Simulation summary

* rhombohedral La2FeAlO6 (space group R-3), -4.5% strain applied along the [0001] axis: DFT-PBE magnetic moment 0.46 μB per atom
* TiHf2NbO8 (space group Cmm2): DFT-PBEsol magnetic moment 0.08 μB per atom
* monoclinic RuPdCo2Ge4 (space group Pm): DFT-PBE magnetic moment 0.13 μB per atom
* tetragonal AgNi (space group P4/mmm), +2.4% strain applied along the [001] axis: DFT (LDA) magnetic moment 0.10 μB per atom
* monoclinic Mg2FeB6 (space group C2/m): DFT-PBE magnetic moment 0.24 μB per atom
* orthorhombic CoCu3 (space group Cmmm): DFT-PBEsol magnetic moment 0.32 μB per atom
* rhombohedral CoNiO2 (space group R-3m): DFT-PBEsol magnetic moment 0.25 μB per atom
* monoclinic NaCoSi2O6 (space group C2/c): DFT-r2SCAN magnetic moment 0.00 μB per atom
* monoclinic La2Fe2AlB2 (space group C2/c): DFT-PBE magnetic moment 0.00 μB per atom
* rutile-type VF2, (001)-plane biaxial strain: +0.5%: HSE03 magnetic moment 1.00 μB per atom
* tetragonal Fe13Mn3 (space group P4/mmm): DFT-PBE magnetic moment 1.94 μB per atom
* FePb2TaO6 (space group Fm-3m): DFT-PBEsol magnetic moment 0.50 μB per atom